Computed values

crystal & space group & system & theory & remark & result \\
\hline
dicalcium cuprate (Ca2CuO3) & Immm & (101) surface, outermost layer Ca, subsurface O, from the bulk band edges & HSE06 & - & ionization potential 2.94 eV \\
BrH2U & R-3m & - & r2SCAN+rVV10 & - & monolayer electron affinity 3.72 eV; overall nucleus-to-nucleus thickness of the 2D sheet 7.30 angstrom; layer strain upon isolation from the bulk 0.0 %; basal spacing of the crystal 10.42 angstrom; shortest interlayer contact distance d_min 3.84 angstrom \\
Ba2H6Ru & Fm-3m & (331) surface, outermost layer 2 H, subsurface BaH, from the bulk band edges & HSE06 & - & ionization potential 4.27 eV \\
Y2HfO5 & Cmcm & (100) surface, ending in Y2HfO5 over Y2HfO5, from the bulk band edges & HSE06 & - & ionization potential 6.31 eV \\
Li3NaO4Si & I41/a & antisite lithium on the silicon sublattice (Li(Si)), at the allowed chemical potentials that minimize its formation energy & r2SCAN with HSE06 band edges & - & midgap formation energy 1.73 eV \\
ordered AgIn0.5Ga0.5Se2 & I-4 & silver monovacancy (V(Ag)), on the 2c site with fractional coordinates (0, 0.5, 0.25) & DD-RSH-CAM & - & (-/0) thermodynamic transition level above the valence band edge 0.05 eV; (-/0) thermodynamic transition level below the conduction band edge 1.55 eV \\
O29V12 & C2/m & - & r2SCAN & - & distance between the nearest vanadium and oxygen atoms 1.55 angstrom \\
Bi3InSe8Sn2 & C2/m & magnesium atom occupying an indium lattice site (Mg(In)) & r2SCAN+rVV10 with HSE06 band edges & - & (-/0) thermodynamic transition level above the valence band edge 0.00 eV; (-/0) thermodynamic transition level below the conduction band edge 0.65 eV \\
BaO8V3 & P-1 & (102) surface, outermost layer half a layer of O, subsurface O, from the bulk band edges & r2SCAN+U & - & ionization potential 6.67 eV \\
In5LaRh & P4/mmm & (100) surface, outermost layer half a layer of In, subsurface LaRhIn2 & r2SCAN & - & direction-averaged surface stress (tensile positive) 1.1 N/m \\
monoclinic FeNbO4 & P2/c & (011) surface, ending in O over Fe & r2SCAN+U & - & out-of-plane displacement of outer oxygen atoms (positive away from the slab centre) -0.05 angstrom \\
AsS2 & P21 & phosphorus atom occupying a sulfur lattice site (P(S)), Wyckoff position 2a (0.4, 0.82, 0.25) & DD-RSH-CAM & further charges may be stable & (-/+) thermodynamic transition level above the valence band edge 0.92 eV; (-/+) thermodynamic transition level below the conduction band edge 1.36 eV \\
CaGa2S4 & Fddd & N on S's site, site 32h at 0.0 0.34 0.5 & r2SCAN with HSE06 band edges & - & zero-phonon line for electron capture in charge state 0 3.04 eV; E_rel (e⁻ capture at q = 0) 1.02 eV; average phonon energy for electron capture in charge state 0 26 meV; lower bound on the Huang–Rhys factor S for electron capture in charge state 0 39.5; classical barrier for nonradiative electron capture in the 0 charge state 0.99 eV; luminescence band maximum for radiative capture of an electron by the defect with charge 0 2.01 eV \\
yttrium pentaphosphate (YP5O14) & C2/c & oxygen interstitial (O(i)) & DD-RSH-CAM & further charges may be stable & (+/2+) thermodynamic transition level above the valence band edge 1.47 eV; (+/2+) thermodynamic transition level below the conduction band edge 8.88 eV; (0/+) thermodynamic transition level above the valence band edge 4.13 eV; (0/+) thermodynamic transition level below the conduction band edge 6.22 eV; (2-/0) thermodynamic transition level above the valence band edge 4.57 eV; (2-/0) thermodynamic transition level below the conduction band edge 5.78 eV \\
full-Heusler GeRu2Ti & - & (100) surface, outermost layer half a layer of Ru, subsurface TiGe & r2SCAN & - & direction-averaged surface stress (tensile positive) 2.9 N/m \\
GaAlN2 & I-42d & N vacancy, in the growth that favours it most & r2SCAN with HSE06 band edges & - & midgap formation energy 2.46 eV \\